the surface reaction H2(a) → 2 H(a) on ruthenium (0001) precovered with 2.5 MeCp per square nanometre (1.59 nm² cell) was studied in optB88-vdW//rev-vdW-DF2 (remark: the same calculation in rev-vdW-DF2 missed its lab check on clean surfaces' barriers; the clean surface's cell may differ in width), where its energy of the transition state less that on the clean surface, both relative to the gas equals 0.13 eV.
Within r2SCAN+rVV10//rev-vdW-DF2, the (CH3)3CNH2* → CH3C(CH2)(CH3)NH2* + H* step on Mo(110) with a PhCH3 precoverage of 1.1 nm⁻² (1.75 nm² cell) (remark: the same calculation in rev-vdW-DF2 missed its lab check on clean surfaces' barriers; the clean surface's cell may differ in width) is found to have an energy of the transition state less that on the clean surface, both relative to the gas of 0.22 eV.
Within r2SCAN+rVV10//rev-vdW-DF2, the reaction Ir(EtCp)(chd)* → Ir(cyclo[C(CHCH3)CHCHCHCH])(chd)* + H* on Ir(111) precovered with 3.7 NH per nm² (1.61 nm² cell, chd: 1,3-cyclohexadiene) (remark: the same calculation in rev-vdW-DF2 missed its lab check on clean surfaces' barriers; the layer has a lower arrangement that the search missed; the search may have missed a lower arrangement of the layer; it binds differently on the clean surface) is found to have an energy of the transition state less that on the clean surface, both relative to the gas of 0.97 eV.
Within rev-vdW-DF2, the reaction Co(iPr-amd)2* → Co(iPr-amd)* + iPr-amd* on Co/Si-terminated CoSi(100) precovered with 20.5 Co per nm² (1.56 nm² cell, iPr-amd: N,N'-diisopropylacetamidinate) (remark: this method missed its lab check on clean surfaces' barriers; the clean surface was searched harder than the layer; only an estimate, as no saddle converged; the clean surface's value is doubtful) is found to have an energy of the transition state less that on the clean surface, both relative to the gas of 0.35 eV.